Calculated properties

| Crystal | Space group | Theory | Remark | Total (electronic + ionic) dielectric constant |
|---|---|---|---|---|
| zinc silicon nitride (ZnSiN2) | R3m | DFT-r2SCAN | doubtful | 9.9 |